First-principles data

Formula	Case	Functional	Remark	E_CBM - E(+1/0) [eV]	E(+1/-1) - E_VBM [eV]	E(+1/0) - E_VBM [eV]
N on O's site in amorphous In-Ga-Zn oxide (In:Ga:Zn = 3:1:1)	at an O site originally bonded to Zn at 1.92 Å, In at 2.06 Å, In at 2.08 Å	HSE06 (relaxed in HSE06)	a learned potential made the glass; not checked against measurements, and a related check on crystals missed; one site in one model; includes a lasting rearrangement of the glass	0.36	1.72	1.86